Calculations on YLaLiNaTe$_4$ (P2/m) with DFT-PBEsol yield a v$_L$ (polycrystal) of 3.295 km s⁻¹, a v$_t$ (polycrystal) of 1.880 km s⁻¹ and a Debye temperature (elastic) of 199.4 K.